Computed values

According to r2SCAN, the PdRhO2(10-11) surface (R-3m) (outermost layer a half-occupied layer of Pd, subsurface O) has a γ_surf of 1.57 J/m^2. According to r2SCAN, the In2IrO6(110) surface (P42/mnm) (outermost layer O, subsurface 2 O) has a γ_surf of 0.77 J/m^2. At the r2SCAN level, the (111) surface of Al (aluminium) (Fm-3m) (outermost layer Al, subsurface Al) shows a γ_surf of 0.94 J/m^2. Experimentally, Al (Fm-3m) has a mean surface energy of 1.14 J/m² (in ultra high vacuum or helium). At the r2SCAN+rVV10 level, the h-boron nitride(0001) surface (P63/mmc) (outermost layer BN, subsurface BN) shows a γ_surf of 0.20 J/m^2. According to r2SCAN+rVV10, the CaSnP(001) surface (P4/nmm) (outermost layer Ca, subsurface P) has a γ_surf of 0.55 J/m^2. At the r2SCAN level, the Ti2Mo2C3(31-1) surface (C2/m) (outermost layer Ti2Mo2C3, subsurface Ti2Mo2C3) shows a γ_surf of 1.99 J/m^2. According to r2SCAN, the cubic titanium trialuminide(111) surface (outermost layer TiAl3, subsurface TiAl3) has a γ_surf of 1.07 J/m^2. At the r2SCAN+rVV10 level, the BaAgAsS3(110) surface (C2/m) (outermost layer BaAgS, subsurface S) shows a γ_surf of 0.32 J/m^2.